At the optB88-vdW level, the (1 1 1) face of intermetallic Ba6Sr2Pd (Fm-3m, cubic) (14.4 Å thick film) (remark: doubtful: it includes the strain energy of another functional's geometry) shows a surface energy γ of 0.3 J m-2. According to PET-OMat-S (machine-learned potential), the (0 0 1) face of intermetallic Ta2Pt4Ni3 (C2/m, monoclinic) (15.1 Å thick film) has a surface energy γ of 2.2 J m-2. According to HSE06, the (11-20) surface of GaBP2 (P3m1) (5.2 Å film) has a surface energy γ of 0.7 J m-2. At the HSE06 level, the (11-20) face of intermetallic SrMgZn (P-6m2, hexagonal) (4.8 Å thick film) (remark: doubtful: it includes the strain energy of another functional's geometry) shows a surface energy γ of 0.6 J m-2. At the MACE-MPA-0 (machine-learned potential) level, the (1 1 0) face of Mg5Au4Ge (magnesium gold germanide) (P4/mmm, tetragonal) (9.2 Å thick film) shows a surface energy γ of 0.7 J m-2. At the PBEsol level, the (1 0 1) face of intermetallic Ta5RhPt4 (P4/mmm, tetragonal) (11.1 Å thick film) shows a surface energy γ of 3.0 J m-2. According to HSE06, the (11-20) face of Ti2Fe3Sb2 (titanium iron antimonide) (R3m, rhombohedral) (8.3 Å thick film) (remark: doubtful: it includes the strain energy of another functional's geometry) has a surface energy γ of 2.1 J m-2. According to HSE06, the (11-20) face of HfTa2NbN4 (hafnium tantalum niobium nitride) (P3m1, trigonal) (7.5 Å thick film) (remark: doubtful: it includes the strain energy of another functional's geometry) has a surface energy γ of 2.7 J m-2. According to MACE-MPA-0 (machine-learned potential), the (11-20) face of In3AlN4 (indium aluminum nitride) (R-3m, rhombohedral) (8.0 Å thick film) has a surface energy γ of 1.4 J m-2. At the SevenNet-0 (machine-learned potential) level, the (1 0 0) face of intermetallic CaAu2GaAl (I-4m2, tetragonal) (4.1 Å thick film) shows a surface energy γ of 0.7 J m-2. At the PBEsol level, the (1 0 0) face of Al2InNP2 (I-4m2, tetragonal) (7.5 Å thick film) shows a surface energy γ of 0.8 J m-2. At the HISS level, the (1 0 0) face of intermetallic Ti2Ni2Sn (P42/mnm, tetragonal) (10.1 Å thick film) (remark: doubtful: it includes the strain energy of another functional's geometry) shows a surface energy γ of 2.2 J m-2. At the MS-PBEl level, the (1 1 0) face of intermetallic Ca2Pd3 (Cmce, orthorhombic) (9.4 Å thick film) (remark: doubtful: it includes the strain energy of another functional's geometry) shows a surface energy γ of 1.1 J m-2. According to PET-MAD-S 1.6 (machine-learned potential), the (1 0 0) face of Cd3SeTe4Zn2 (Imm2, orthorhombic) (8.8 Å thick film) has a surface energy γ of 0.3 J m-2. According to HSE06, the (0 1 0) face of InNOZn (Pmc21, orthorhombic) (5.8 Å thick film) (remark: doubtful: the cells may differ in a second way, such as a distortion that only some of them made, so their differences needn't come from the stated change) has a surface energy γ of 0.5 J m-2. At the PBEsol level, the (110) surface of Ta3Ni2 (I4/mmm) (8.9 Å film) shows a surface energy γ of 2.6 J m-2. According to WC, the (1 1 0) face of intermetallic MoMn2Ga (P4/mmm, tetragonal) (6.3 Å thick film) (remark: doubtful: it includes the strain energy of another functional's geometry) has a surface energy γ of 2.1 J m-2. According to PBEsol, the (1 0 0) face of intermetallic Ba2In (Pnma, orthorhombic) (15.7 Å thick film) has a surface energy γ of 0.5 J m-2. At the HSE06 level, the (1 0 0) face of Tl2HgSnTe4 (thallium mercury tin telluride) (I-42m, tetragonal) (4.2 Å thick film) shows a surface energy γ of 0.2 J m-2. At the r²SCAN+D3(BJ) level, the (10-11) face of α-quartz germanium(IV) oxide (6.9 Å thick film) shows a surface energy γ of 1.5 J m-2. According to PBEsol, the (1 0 0) face of HgZn4Te5 (mercury zinc telluride) (I-4m2, tetragonal) (4.4 Å thick film) has a surface energy γ of 0.2 J m-2. According to EAM (force field), the (110) surface of Ni (Fm-3m) (7.3 Å film) has a surface energy γ of 2.0 J m-2. In the lab, Ni (Fm-3m) shows a mean surface energy of 1.86 J/m² (in ultra high vacuum or helium). At the rMS-RPBEl level, the (0 1 0) face of CdHK2Sb (P21/m, monoclinic) (9.6 Å thick film) (remark: doubtful: it includes the strain energy of another functional's geometry) shows a surface energy γ of 0.2 J m-2. According to vdW-DF2, the (10-10) face of As2GaIn2Sb (P-3m1, trigonal) (13.6 Å thick film) (remark: doubtful: it includes the strain energy of another functional's geometry) has a surface energy γ of 0.3 J m-2. At the HSE06 level, the (010) surface of Rb2TiF5 (Immm) (12.6 Å film) (remark: doubtful: it includes the strain energy of another functional's geometry) shows a surface energy γ of 0.5 J m-2. At the r2SCAN level, the (11-20) surface of Si3C (P-6m2) (8.5 Å film) shows a surface energy γ of 0.3 J m-2. At the r2SCAN level, the (1 0 0) face of ZrNi2Si2 (zirconium nickel silicide) (P4/nmm, tetragonal) (5.7 Å thick film) shows a surface energy γ of 2.1 J m-2. At the HSE06 level, the (001) surface of Sc5Sb4Se (Immm) (10.1 Å film) (remark: doubtful: it includes the strain energy of another functional's geometry) shows a surface energy γ of 1.1 J m-2. At the HSE06 level, the (11-20) face of Y3C2 (yttrium carbide) (R-3m, rhombohedral) (7.2 Å thick film) (remark: doubtful: it includes the strain energy of another functional's geometry) shows a surface energy γ of 1.4 J m-2. At the HSE06 level, the (0 1 0) face of intermetallic Ca3Ni2Ga3 (C2/m, monoclinic) (4.1 Å thick film) (remark: doubtful: it includes the strain energy of another functional's geometry) shows a surface energy γ of 0.9 J m-2. According to LDA, the (100) surface of YTaGe (P4/nmm) (8.0 Å film) (remark: doubtful: it includes the strain energy of another functional's geometry) has a surface energy γ of 2.0 J m-2. According to MS-B86bl, the (1 1 0) face of intermetallic RhCoAl2 (Fm-3m, cubic) (16.4 Å thick film) (remark: doubtful: it includes the strain energy of another functional's geometry) has a surface energy γ of 2.2 J m-2.